Simulation summary

1. PdPt2NiGe2 (P3m1), (11-20) surface, 6.0 Å film: PBEsol+DMFT largest lasting moment of a d shell in the paramagnet 0.098 μB, largest instantaneous moment of a d shell 0.986 μB, mass enhancement of the quasiparticles 1.141